When hexagonal Br2InP2V (P-6m2) (+0.5% biaxial strain in the (0001) plane) is calculated with PBE+D3(BJ), the lattice constant a is 3.685 Å, the lattice constant c is 11.74 Å, the density is 4.661 g/cm³, the mean distance to the nearest neighbour is 2.602 Å, the shortest distance from In to its first shell of neighbours is 2.920 Å and the longest distance from In to its first shell of neighbours is 2.920 Å.
When tetragonal zirconium titanium niobium nitride (ZrTiNbN3) (I4mm) is calculated with r²SCAN+rVV10, the calculated band gap is 0.00 eV.
When bixbyite In2O3 (Ia-3) (-3% biaxial strain in the (001) plane, other dimensions held) is calculated with DFT-PBEsol, the energy relative to the unstrained cell is 29.58 meV/atom and the mean in-plane stress, positive in tension is -12.36 GPa.
We ran DFT-PBE on TiAs (P63/mmc) and found that its formation energy is -0.93 eV per atom.